[PBEsol+D3(BJ)] Li in Im-3m: electronic DOS in a window of about ±0.2 eV centered on the Fermi energy = 0.472 states/eV per atom, average electron speed at the Fermi level = 8.292 10⁵ m/s, Hill shear modulus = 4.48 GPa, aggregate Young's modulus Y (VRH) = 12.26 GPa, elastic stiffness coefficient c11 = 16.51 GPa, elastic stiffness coefficient c12 = 15.17 GPa [expt.: shear modulus = 4.24 GPa (bcc, 298 K), Young's modulus = 11.47 GPa (bcc, 83 K), C11 = 14 GPa, C12 = 11.44 GPa (bcc, single crystal, 298 K)]
[DFT-LDA] 2H-metallic silver: electronic DOS in a window of about ±0.2 eV centered on the Fermi energy = 0.285 states/eV per atom, average electron speed at the Fermi level = 12.91 10⁵ m/s